First-principles data

compound & space group & method & magnitude of the RPA energy difference from the ZrBeSi-type phase [meV/atom] \\
\hline
half-Heusler ScNiBi & F-43m & derived from the RPA on a second structure type (on r2SCAN's orbitals) & 271 \\
copper cadmium phosphide (CuCdP) & F-43m, #216 & derived from the RPA on a second structure type (on r2SCAN's orbitals) & 58 \\
intermetallic YPtBi & F-43m, #216 & derived from the RPA on a second structure type (on r2SCAN's orbitals) & 291 \\